Simulation summary

r2SCAN predicts that Co segregated to the Σ11 (113)[1-10] symmetric tilt GB in face-centred cubic Rh (substituting for Rh, 1.19 solute atoms per nm²) has a shortest Co-Rh distance of 2.47 Å, a Bader charge of the Co solute of 0.49 e, an expansion normal to the boundary, relative to the clean one of -0.02 Å and a magnetic moment of the Co solute of 2.14 μB.